hexagonal CsVCl$_{3}$ (#194), (0001) biaxial strain, ε = +1.5%
functional: M06-SX
remark: doubtful: the run may have ended in a false, metastable or unconverged electronic or spin state
highest spin moment of any atom: 2.283 μ_B
experiment: unstrained CsVCl3 (CsNiCl3 type, P63/mmc): ordered moment = 1.9 μB (single crystal, for V, extrapolated to 0 K)

trigonal Pu$_{2}$O$_{2}$S (#164)
functional: r2SCAN
highest spin moment of any atom: 4.949 μ_B

cubic MnTcF$_{6}$ (#225), AFM stacking of FM (111) layers
functional: TASK
highest spin moment of any atom: 4.644 μ_B

orthorhombic Ba$_{2}$CoAgN$_{2}$ (#47)
functional: HSE06
highest spin moment of any atom: 1.790 μ_B

monoclinic K$_{4}$NiO$_{4}$ (#12), FM spin arrangement
functional: MS0
highest spin moment of any atom: 0.967 μ_B

monoclinic NiBiF$_{5}$ (#15), UUDD spin arrangement
functional: BEEF-vdW
highest spin moment of any atom: 1.685 μ_B
relative energy E$_{rel}$ (ferromagnetic start = 0): -17.26 meV per Ni atom

Cs2NpBr6 (Fm-3m)
functional: r2SCAN
remark: not the ground state
highest spin moment of any atom: 3.153 μ_B

Ag2MnSnS4 (I-4)
functional: optB88-vdW
highest spin moment of any atom: 4.111 μ_B

tetragonal Sr$_{2}$Mn$_{2}$OSe$_{2}$F$_{2}$ (#139), FM spin arrangement
functional: HSE06
highest spin moment of any atom: 4.470 μ_B

rhombohedral BaVCl$_{6}$ (#148), 120° spiral magnetic order
functional: BLYP
highest spin moment of any atom: 0.888 μ_B
E − E(FM start): 6.083 meV per V atom

trigonal SrRuFeO$_{6}$ (#149)
functional: B3LYP
highest spin moment of any atom: 2.592 μ_B

orthorhombic CuCrO$_{4}$ (#63), uniaxial strain ε = -0.8% along [100]
functional: HSE06
highest spin moment of any atom: 0.781 μ_B